crystal & case & functional & remark & intrinsic coercive field from the path's steepest slope (forward) [MV/cm] & intrinsic coercive field from the path's steepest slope (backward) [MV/cm] \\
\hline
yttrium-doped HfO₂ in the polar Pca2_1 phase, Y on 6.25% of cation sites with compensating V_O on 1.56% of O sites & film orientation (111), biaxial strain +2%, one Hf₃₀Y₂O₆₃ SQS, switching path: uniform, via tetragonal & GGA-PBEsol & the same calculation in r2SCAN+rVV10 missed its lab check; the tetragonal structure is distorted; real films switch at far lower fields & 11.6 & 9.7 \\
gadolinium-doped HfO₂ in the polar Pca2_1 phase, Gd on 6.25% of cation sites with compensating V_O on 1.56% of O sites & film orientation (001), biaxial strain 0%, one Hf₃₀Gd₂O₆₃ SQS, switching path: uniform, via tetragonal & LDA & the same calculation in r2SCAN+rVV10 missed its lab check; real films switch at far lower fields & 14.0 & 12.3 \\
wurtzite AlN with Mg on 8.33% of the cation sites and Si on 8.33% of the cation sites & (0001) film at +2% biaxial strain, one quasi-random Al40Mg4Si4N48 cell, uniform polarization reversal through the layered hexagonal structure & r²SCAN & the same calculation in r2SCAN+rVV10 missed its lab check; real films switch at far lower fields & 30.1 & 30.2 \\
polar orthorhombic (Pca21) Hf₀.₅Zr₀.₅O₂ with Al on 6.25% of the cation sites and W on 3.12% of the cation sites & σ = 0, Zr₁₅Hf₁₄Al₂WO₆₄ SQS (one configuration), homogeneous P reversal through P4_2/nmc & r2SCAN+rVV10 & this method missed its lab check; the tetragonal structure is distorted; real films switch at far lower fields & 6.9 & 8.6 \\
Sn-doped polar orthorhombic HfO₂ (Pca2₁) with Sn on 6.25% of cation sites & (001) film, -2% biaxial strain, Hf₃₀Sn₂O₆₄ SQS cell, homogeneous polarization switching with polar and spacer layers interchanged & LDA & the same calculation in r2SCAN+rVV10 missed its lab check; real films switch at far lower fields & 19.5 & 19.5 \\
polar orthorhombic (Pca21) HfO₂ with Si on 3.12% of the cation sites and Ti on 3.12% of the cation sites & σ = 0, Hf₃₀SiTiO₆₄ SQS (one configuration), homogeneous P reversal through P4_2/nmc & LDA & the same calculation in r2SCAN+rVV10 missed its lab check; the tetragonal structure is distorted; real films switch at far lower fields & 11.8 & 15.8 \\
polar orthorhombic (Pca21) ZrO₂ with Y on 9.38% of the cation sites and V on 9.38% of the cation sites & σ = 0, Zr₂₆Y₃V₃O₆₄ SQS (one configuration), homogeneous P reversal through P4_2/nmc & GGA-PBEsol & the same calculation in r2SCAN+rVV10 missed its lab check; the polar phase is strongly distorted; real films switch at far lower fields & 9.5 & 8.3 \\
wurtzite GaN with Be on 8.33% of the cation sites and Ge on 8.33% of the cation sites & stress-free, one quasi-random Ga40Be4Ge4N48 cell, uniform polarization reversal through the layered hexagonal structure & r2SCAN+rVV10 & this method missed its lab check; real films switch at far lower fields & 36.2 & 35.8 \\
wurtzite AlN with Mg and Hf substituting for 12.5% and 12.5% of all cations, respectively, and successively filling neighboring (0001) planes & mechanically free, Al₃₆Mg₆Hf₆N₄₈ cell, homogeneous polarity inversion along the layered hexagonal pathway & r2SCAN+rVV10 & this method missed its lab check; real films switch at far lower fields & 26.1 & 26.1 \\
GaN (wurtzite), Zn content 6.25% and W content 2.08% of cation sites & unstressed, one Ga₄₄Zn₃WN₄₈ SQS, uniform polarity inversion across the flat-layer hexagonal state & GGA-PBEsol & the same calculation in r2SCAN+rVV10 missed its lab check; real films switch at far lower fields & 34.1 & 35.2 \\
praseodymium-doped Hf₀.₅Zr₀.₅O₂ in the polar Pca2_1 phase, Pr on 6.25% of cation sites with compensating V_O on 1.56% of O sites & σ = 0, Hf₁₅Zr₁₅Pr₂O₆₃ SQS (one configuration), homogeneous P reversal through P4_2/nmc & r²SCAN & the same calculation in r2SCAN+rVV10 missed its lab check; the tetragonal structure is distorted; real films switch at far lower fields & 14.0 & 9.9 \\
polar orthorhombic (Pca21) HfO2 with Ti on 6.25% of the cation sites & (001) film at +1% biaxial strain, one quasi-random Hf30Ti2O64 cell, uniform polarization reversal with oxygen crossing the cation planes, through Pbcm & r2SCAN+rVV10 & this method missed its lab check; real films switch at far lower fields & 16.5 & 16.5 \\
ZrO₂:(Ta,N) in the polar Pca2₁ phase, 6.25% cation-site Ta and 3.12% anion-site N & σ = 0, Zr₃₀Ta₂O₆₂N₂ SQS (one configuration), homogeneous P reversal through P4_2/nmc & r2SCAN+rVV10 & this method missed its lab check; real films switch at far lower fields & 9.3 & 11.4 \\
Ti-doped polar orthorhombic Hf₀.₂₅Zr₀.₇₅O₂ (Pca2₁) with Ti on 6.25% of cation sites & 0 GPa, one Zr₂₃Hf₇Ti₂O₆₄ quasirandom supercell, spatially uniform +P to −P switching, cross-plane oxygen motion through Pbcm & LDA & the same calculation in r2SCAN+rVV10 missed its lab check; real films switch at far lower fields & 14.6 & 14.6 \\
polar orthorhombic (Pca21) HfO₂ with Si on 3.12% of the cation sites and Sn on 3.12% of the cation sites & σ = 0, Hf₃₀SiSnO₆₄ SQS (one configuration), homogeneous P reversal through P4_2/nmc & r2SCAN+rVV10 & this method missed its lab check; the tetragonal structure is distorted; real films switch at far lower fields & 13.9 & 14.9 \\
ZrO₂:(La,H) in the polar Pca2₁ phase, 6.25% cation-site La and 3.12% anion-site H & 0 GPa, one Zr₃₀La₂O₆₂H₂ quasirandom supercell, spatially uniform +P to −P switching, cross-plane oxygen motion through Pbcm & r²SCAN & the same calculation in r2SCAN+rVV10 missed its lab check; real films switch at far lower fields & 14.2 & 14.2 \\
polar o-phase Hf₀.₅Zr₀.₅O₂ (Pca21, No. 29) with Se at an anion-site fraction of 1.56% & 0 GPa, one Hf₁₆Zr₁₆O₆₃Se quasirandom supercell, spatially uniform +P to −P switching, cross-plane oxygen motion through Pbcm & r2SCAN+rVV10 & this method missed its lab check; real films switch at far lower fields & 13.3 & 13.9 \\
Ce-doped polar orthorhombic HfO₂ (Pca2₁) with Ce on 6.25% of cation sites & (001) film with ε_xx = ε_yy = +3% in the film plane, one Hf₃₀Ce₂O₆₄ SQS supercell, homogeneous reversal via space group Pbcm, O atoms traversing the cation planes & r2SCAN+rVV10 & this method missed its lab check; real films switch at far lower fields & 15.8 & 15.9 \\
polar orthorhombic (Pca21) ZrO2 with N on 3.12% of the anion sites and compensating vacancies on 1.56% of the O sites & (111) film at 0% biaxial strain, Zr32O61N2 cell, uniform polarization reversal through the tetragonal structure & LDA & the same calculation in r2SCAN+rVV10 missed its lab check; real films switch at far lower fields & 8.7 & 6.9 \\
wurtzite Zn₀.₆₇Mg₀.₃₃O:Ga with 4.17% cation-site substitution and 2.08% of cation sites vacant for charge compensation & unstressed, one Zn₂₉Mg₁₆Ga₂O₄₈ SQS, uniform polarity inversion across the flat-layer hexagonal state & r2SCAN+rVV10 & this method missed its lab check; real films switch at far lower fields & 10.2 & 8.9 \\
GaN (wurtzite), Sr content 12.5% and Sn content 12.5% of cation sites & unstressed, one Ga₃₆Sr₆Sn₆N₄₈ SQS, uniform polarity inversion across the flat-layer hexagonal state & r2SCAN+rVV10 & this method missed its lab check; real films switch at far lower fields & 36.1 & 33.6 \\
Al,Gd-codoped polar orthorhombic (Pca2_1) Hf₀.₅Zr₀.₅O₂ with Al on 6.25% and Gd on 6.25% of the cation sites and compensating vacancies on 3.12% of the O sites & 0 GPa, one Hf₁₄Zr₁₄Al₂Gd₂O₆₂ quasirandom supercell, spatially uniform +P to −P switching, cross-plane oxygen motion through Pbcm & GGA-PBEsol & the same calculation in r2SCAN+rVV10 missed its lab check; real films switch at far lower fields & 15.0 & 16.6 \\
polar orthorhombic (Pca21) ZrO₂ with Mg on 3.12% of the cation sites and Ta on 6.25% of the cation sites & σ = 0, Zr₂₉Ta₂MgO₆₄ SQS (one configuration), homogeneous P reversal through P4_2/nmc & r2SCAN+rVV10 & this method missed its lab check; real films switch at far lower fields & 9.8 & 10.5 \\
polar orthorhombic (Pca21) HfO₂ with Mg on 6.25% of the cation sites and W on 6.25% of the cation sites & stress-free cell, one SQS of composition Hf₂₈Mg₂W₂O₆₄, uniform +P to -P reversal, polar ↔ spacer layers & r²SCAN & the same calculation in r2SCAN+rVV10 missed its lab check; real films switch at far lower fields & 20.1 & 18.1 \\